MS-B86bl predicts that a neutral Sb vacancy in tetragonal BiTi2Sc2Sb (I4mm) (supercell size: 30 atoms, reference: pure elements) (remark: doubtful: it includes the strain energy of another functional's geometry) has a formation energy of 4.2 eV.
HSE06 hybrid DFT predicts that neutral interstitial K in tetragonal PdK5O2Br (P4/mmm) (supercell size: 36 atoms, reference: pure elements) (remark: doubtful: it includes the strain energy of another functional's geometry) has a formation energy of 1.2 eV.
HSE06 hybrid DFT predicts that a neutral Cd antisite on the Zn site in monoclinic Zn2Cd2MgO5 (Cm) (supercell size: 30 atoms, reference: pure elements) (remark: doubtful: it includes the strain energy of another functional's geometry) has a formation energy of 1.2 eV.
N12 gives a neutral Ta antisite on the Sr site (site 1 of 2) in trigonal Ti2TaSr3O9 (P-3m1) (supercell size: 45 atoms, reference: pure elements) (remark: doubtful: it includes the strain energy of another functional's geometry) a formation energy of 6.1 eV.
HSE06 hybrid DFT predicts that a neutral Ti vacancy in cubic Al4TiHf (F-43m) (supercell size: 48 atoms, reference: pure elements) (remark: doubtful: it includes the strain energy of another functional's geometry) has a formation energy of 2.9 eV.
DFT (PBEsol) predicts that a neutral Ag vacancy (site 1 of 2) in CaAg2TeSe4 (Imma) (32-atom cell, from the pure elements) has a formation energy of 0.6 eV.
HSE06 hybrid DFT predicts that a neutral Si vacancy (site 1 of 2) in orthorhombic Ti2Si3 (Fmmm) (in the silicon-rich limit, using a cell of 30 atoms) (remark: doubtful: it includes the strain energy of another functional's geometry) has a formation energy of 2.1 eV.
BEEF-vdW predicts that a neutral Y vacancy (site 2 of 3) in La3Y5S8 (R-3m) (32-atom cell, from the pure elements) (remark: doubtful: it includes the strain energy of another functional's geometry) has a formation energy of 1.0 eV.
r2SCAN meta-GGA gives a neutral S vacancy in monoclinic AuCsSe2S (C2/c) (supercell size: 30 atoms, reference: pure elements) a formation energy of 0.2 eV.
r²SCAN+SOC predicts that a neutral As vacancy (site 2 of 2) in In2Al2NAs3 (Amm2) (32-atom cell, from the pure elements) (remark: doubtful: it includes the strain energy of another functional's geometry) has a formation energy of 1.3 eV.
SOGGA gives the neutral H interstitial in tetragonal W2TaTi (P4mm) (supercell size: 32 atoms, reference: pure elements) (remark: doubtful: it includes the strain energy of another functional's geometry) a formation energy of -0.8 eV.
AM05 predicts that a neutral Ta vacancy in tetragonal Ir9Ta2Zr (P4/mmm) (supercell size: 24 atoms, reference: pure elements) (remark: doubtful: it includes the strain energy of another functional's geometry) has a formation energy of 6.1 eV.
SevenNet-l3i5+D3(BJ) (machine-learned potential) gives a neutral S vacancy (site 2 of 2) in trigonal Cd4SSe3 (P3m1) (supercell size: 48 atoms, reference: pure elements) a formation energy of 2.8 eV.
r2SCAN meta-GGA gives a neutral W vacancy in tetragonal Cu4Pd5W (P4/mmm) (supercell size: 40 atoms, reference: pure elements) a formation energy of 1.7 eV.
HSE06 hybrid DFT predicts that a neutral Al antisite on the Ge site in rhombohedral Al4RhYGe2 (R-3m) (supercell size: 32 atoms, reference: pure elements) (remark: doubtful: it includes the strain energy of another functional's geometry) has a formation energy of 1.5 eV.
BEEF-vdW gives the neutral H interstitial in monoclinic Ga9Fe13 (C2/m) (in the iron-rich limit, using a cell of 44 atoms) (remark: doubtful: it includes the strain energy of another functional's geometry) a formation energy of 0.7 eV.
SevenNet-0 (machine-learned potential) gives a neutral Cs vacancy (16-fold site) in rhombohedral BeCs4P2 (R-3m) (supercell size: 28 atoms, reference: pure elements) a formation energy of 0.7 eV.
SevenNet-l3i5 (machine-learned potential) predicts that a neutral Ge vacancy (next to 2 Ge, 2 Mo and 2 Ti) in monoclinic Mo3TiGe7Si (Pm) (supercell size: 24 atoms, reference: pure elements) has a formation energy of 1.6 eV.
DFT (PBEsol) gives a neutral O vacancy (site 7 of 8) in zeta-vanadium pentoxide (in the oxygen-rich limit, using a cell of 42 atoms) (remark: doubtful) a formation energy of 1.7 eV.
mBEEF gives the neutral H interstitial in hexagonal Ti2PBi (P6_3/mmc) (supercell size: 32 atoms, reference: pure elements) (remark: doubtful: it includes the strain energy of another functional's geometry) a formation energy of 0.9 eV.
rVV10 gives the neutral Cu interstitial in monoclinic CdPbBr2I2 (C2/m) (supercell size: 36 atoms, reference: pure elements) a formation energy of 1.8 eV.
r2SCAN meta-GGA gives a neutral Cu antisite on the Al site in tetragonal Al2CuTa (P4/mmm) (supercell size: 32 atoms, reference: pure elements) a formation energy of 0.6 eV.
r2SCAN meta-GGA gives the neutral Li interstitial in triclinic cadmium pyrophosphate (P-1) (supercell size: 44 atoms, reference: pure elements) a formation energy of -0.3 eV.
r²SCAN+SOC gives a neutral Al vacancy (site 1 of 2) in monoclinic Al3Ta2Hf4C3 (C2/c) (supercell size: 24 atoms, reference: pure elements) (remark: doubtful: it includes the strain energy of another functional's geometry) a formation energy of 3.2 eV.